DFT results

Formula	Symmetry	Case	Functional	Remark	Result
the aqueous cleavage of the Si-C bond of Si(OSiH3)(OH)2-CH3 (a cluster model of a low-k organosilicate) by F⁻	-	3 further explicit waters, etchant at 1 mol/L, associative path	r2SCAN-D4/SMD//B3LYP-D4	this method missed its lab check	activation free energy at 25 °C (largest rise from the reactants or any earlier minimum) 151.3 kJ mol⁻¹; log10 of the Eyring rate constant per bond (s⁻¹) at 25 °C and 1 M etchant -13.7
the gas-phase ion-pair formation e⁻ + AlBr3(SMe2) → AlBr2(SMe2)⁺ + Br⁻ + e⁻	-	-	PBE0-D3(BJ)//ωB97X-D3(BJ)	not checked against measurements	thermodynamic threshold (T = 0 K) 7.16 eV
gas-phase ion-pair formation e⁻ + MeOCH2CH2OMe → CH2OMe⁺ + CH2OMe⁻ (rearranged) + e⁻	-	parent molecule: 1,2-dimethoxyethane	B2GP-PLYP-D3(BJ)//ωB97X-D3(BJ)	not checked against measurements	thermodynamic threshold (T = 0 K) 8.57 eV
vacancy-compensated Ba-doped Pca2₁ Hf₀.₅Zr₀.₅O₂, Ba on 3.12% of cation sites and vacancies on 1.56% of O sites	-	zero external stress, random alloy modelled by one Zr₁₆Hf₁₅BaO₆₃ SQS	r2SCAN+rVV10	-	ECN of Ba 7.0; average bond distance of Ba to its bonded neighbors 2.596 Å; ECN of Hf 6.7; average bond distance of Hf to its bonded neighbors 2.129 Å; ECN of Zr 6.6; average bond distance of Zr to its bonded neighbors 2.144 Å
Br* on W(110)	-	-	optB88-vdW//rev-vdW-DF2	the same calculation in rev-vdW-DF2 missed its lab check on binding energies	harmonic-oscillator adsorption free energy at 10 Pa, 200 °C -2.83 eV; harmonic-oscillator adsorption free energy at 10 Pa, 300 °C -2.62 eV; harmonic-oscillator adsorption free energy at 10 Pa, 400 °C -2.41 eV
alpha-aluminum(III) oxide	-	Zn interstitial, charge state +2, free-carrier scattering neglected, defect concentration 1 × 10²⁰ cm⁻³	r2SCAN + T-matrix and Boltzmann transport	this method missed its lab check on dopants that give free carriers; the defect's scattering is probably a little low	avg. phonon-defect scattering rate (ΔIFC only, f = 2 THz) 0.99 ns⁻¹; avg. phonon-defect scattering rate (ΔIFC only, f = 3 THz) 5.3 ns⁻¹; avg. phonon-defect scattering rate (ΔIFC only, f = 4 THz) 18 ns⁻¹; avg. phonon-defect scattering rate (ΔIFC only, f = 6 THz) 150 ns⁻¹; avg. phonon-defect scattering rate (ΔIFC only, f = 8 THz) 190 ns⁻¹; avg. phonon-defect scattering rate (ΔIFC only, f = 12 THz) 190 ns⁻¹
the gas-phase dissociative ionization e⁻ + Al(OiPr) → Al⁺ + OiPr + 2 e⁻	-	-	B2GP-PLYP-D3(BJ)//ωB97X-D3(BJ)	not checked against measurements	thermodynamic threshold (T = 0 K) 11.02 eV
α-cristobalite SiO2(101) with 4.9 single silanols per nm²	-	F atom (bonded to Ge) of intact adsorbed GeF4, coverage 0.61 per nm²	HSE06 ΔSCF on r2SCAN+rVV10 geometries	its lab check passed, but had no case like this; at best metastable, as a reacted form is lower	F 1s binding energy (referenced to the vacuum level of the adsorbate-free surface, calibrated to one measured line) 691.59 eV
the reaction CH3C* → CH2C* + H* on Si-terminated C54-TiSi2(111)	-	-	harmonic transition-state theory on optB88-vdW//rev-vdW-DF2	the same calculation in rev-vdW-DF2 missed its lab check on barriers	log10(k1/s⁻¹), forward step, T = 200 °C 6.3; log10(k1/s⁻¹), forward step, T = 300 °C 7.3; log10(k1/s⁻¹), forward step, T = 400 °C 8.0; lg(k_rev/s⁻¹) at 300 °C, site-normalised, unit coverages 8.8
wurtzite AlN with Mg on 8.33% of the cation sites and Zr on 8.33% of the cation sites	-	(0001) film at +2% biaxial strain, one quasi-random Al40Mg4Zr4N48 cell	r2SCAN	the same calculation in HSE06 missed its lab check	calculated VBM–CBM gap (counting any defect levels) 2.85 eV
In-Ga-Zn oxide (amorphous, 3:1:1 metal atomic ratio)	-	O atom (bonded to 2 In and 1 Ga; 3.73 Å from the defect) at an O vacancy holding one H (charge -1; as H on metal; the missing O was bonded to 2 In and 1 Ga; nearest metals Ga at 1.9 Å, In at 2.2 Å, In at 2.5 Å, In at 3.5 Å and In at 3.7 Å)	LAK on r2SCAN geometries	such values missed their lab check; a learned potential made the glass; it may ionize in a larger cell; metals trap two of the electrons, and in HSE06 such forms are almost never as stable as charge +1	¹⁷O quadrupole coupling constant (C_Q) 4.67 MHz
wurtzite GaN	P63mc	interstitial H, charge -1, no free-carrier scattering, averaged over directions	PBEsol (partly with r2SCAN force constants) + T-matrix and Boltzmann transport	the same calculation in r2SCAN missed its lab check on dopants that give free carriers; the defect's scattering is probably a little low	lattice thermal conductivity κL (300 K, 1e17 defects/cm³) 224 W/m·K; κL at room temperature with 1 × 10¹⁸ defects/cm³ 223 W/m·K; lattice thermal conductivity κl (300 K, 1e19 defects/cm³) 211 W/m·K; kph (300 K, defect conc. 1e20 cm⁻³) 150 W/m·K; 300 K lattice thermal conductivity at a defect density of 1E21 cm-3 62.8 W/m·K